Calculated properties

Calculations on BeHg3Te4 (space group Amm2, No. 38) with LDA yield a volume per atom of 30.3 Å^3/atom.
Calculations on a N dopant on an As site (site 3 of 8) in ordered In0.625Al0.375As (space group R3m, No. 160) (1-in-24 replacement) with r²SCAN+D3(BJ) (remark: doubtful: it includes the strain energy of another functional's geometry) yield a ΔE_sub of 1.23 eV.
With GGA-PBEsol, we obtain for Cd4SnSe5 (space group I4/mmm, No. 139) a volume per atom of 23.0 Å^3/atom.
As measured, Ti (P63/mmc) has a work function of 4.33 eV (clean surface in vacuum). With HISS, we obtain for a (10-11) slab of α-titanium (space group P6_3/mmc, No. 194) (film 15.4 angstroms in thickness) an E_vac − EF of 3.68 eV.
Calculations on a Te dopant on a Cl site in Cs2MgMnCl6 (space group I4/mmm, No. 139) (1-in-18 replacement) with r²SCAN+rVV10 (remark: doubtful: the run may have ended in a false, metastable or unconverged electronic or spin state) yield a total spin magnetic moment of the cell of 16 Bohr magnetons.
With WC, we obtain for WSnS3Te (space group Imm2, No. 44) (remark: doubtful: it includes the strain energy of another functional's geometry) a formation energy per atom of -0.39 eV/atom.
With HSE, we obtain for a (101) slab of Mg2PdSn2 (space group I4_1/amd, No. 141) (film 9.1 angstroms in thickness) (remark: doubtful: it includes the strain energy of another functional's geometry) a surface energy of 0.65 J/m^2.
With r²SCAN, we obtain for a neutral Ge vacancy in Y3GeC (space group Cmcm, No. 63) (simulation box of 30 atoms) a mean outward NN displacement Δr around the defect of 0.035 Å and a max. displacement of host atoms of 0.193 Å.
Calculations on NiAg8 (space group I4/mmm, No. 139) with BEEF-vdW (remark: doubtful: it includes the strain energy of another functional's geometry) yield a formation energy per atom of 0.10 eV/atom.
With r²SCAN, we obtain for a neutral Ga vacancy (site 2 of 2) in AlGaN2 (space group P3m1) (32-atom cell) (remark: doubtful: the moment doesn't fit the electron count, so bands are partly filled on this k-mesh) a calculated largest energy gap near the Fermi level of 1.304 eV and a calculated E_gap (HOMO-LUMO) of 0.000 eV.
Calculations on a (100) slab of tetragonal potassium borohydride (film 11.6 angstroms in thickness) with HSE yield an ionization energy of 7.35 eV.
Calculations on Li2PdZnO4 (space group P2/m) with GGA-PBEsol (remark: doubtful) yield a mean high-frequency relative permittivity of 6.373 and a polarization-averaged long-wavelength refractive index of 2.525.